Calculated properties

r2SCAN ΔSCF on r2SCAN+rVV10 geometries gives a Zr atom (bonded to 3 N and 5 C) of intact adsorbed ZrCp(NMe2)3 on bare Ge(100) in the p(2×2) buckled-dimer reconstruction (surface coverage 0.78 nm⁻²) (remark: not checked against measurements; less sure for a transition metal in a compound) an initial-state part of the Zr 3d5/2 shift (relative to Zr bonded to 3 N and 5 C in gaseous ZrCp(NMe2)3) of 3.16 eV.